Calculated properties

When a single Cu adatom on fcc Co(111) is calculated with RPBE (remark: the same calculation in r2SCAN+rVV10 missed its lab check on metal adatoms), the adsorption energy relative to the free atom (negative = bound) is -2.553 eV.